HSE gives ordered In₀.₆₂₅Ga₀.₃₇₅P₀.₅As₀.₅ (Cm) a ΔHf of -0.4 eV atom⁻¹.